According to DFT-PBEsol, Bi1 P1 Sr2 Zn1 (P2$_1$/m, #11) has a lowest optical phonon at the zone centre (negative if imaginary) of 38.40 cm⁻¹.
According to DFT-PBEsol, F1 H2 K3 (Immm, #71) has a lowest optical phonon at the zone centre (negative if imaginary) of 92.51 cm⁻¹.